[DFT-PBEsol] m-lanthanum vanadate: formation energy = -3.07 eV per atom
[optB88-vdW] monoclinic GeSi4C2 in Cm, neutral missing Si atom (v_Si) (site 4 of 8), relative to the pure elements, supercell of 42 atoms (remark: doubtful: it includes the strain energy of another functional's geometry): formation energy = -0.61 eV
[WC] ZrTiNbSb in I4/mmm: density of states within about 0.4 eV of the Fermi level = 0.783 states/eV per atom
[MS1] tetragonal Al2MoO6(100) surface in P4_2/mnm, 6.7-Å-thick slab: ionization energy = 7.26 eV
[DFT-r2SCAN] monoclinic Y2Ag2TeS3 in Cm: volume = 23.7 Å³ per atom
[DFT-r2SCAN] YSc5N6 in P4/mmm, neutral Sc vacancy (site 2 of 3), 48-atom cell, from the pure elements: formation energy = 10.03 eV
[HISS] rhombohedral Y8C3NS4 in R-3m, Cl at the S position (Cl_S) (site 2 of 2), substituted fraction x = 1/8: density of states within about 0.4 eV of the Fermi level = 0.157 states/eV per atom
[HISS] orthorhombic YWN3(010) surface in Pmc2_1, 11.8-Å-thick slab: ionization energy = 6.02 eV
[optB86b-vdW] rhombohedral ZnGa4As4S in R3m (remark: doubtful: it includes the strain energy of another functional's geometry): formation energy = -0.41 eV per atom
[PET-MAD-S 1.6 (machine-learned potential)] rhombohedral RuPt2Al4 in R-3m: volume = 15.1 Å³ per atom
[WC] Co3Ag2Al in C2/m, (100) surface, 16.2 Å film (remark: doubtful: it includes the strain energy of another functional's geometry): surface energy = 2.02 J/m²
[DFT-PBEsol] Sc2CuAl in P4/mmm, Zr substituting for Sc, 6.25% Zr: density of states within about 0.4 eV of the Fermi level = 0.734 states/eV per atom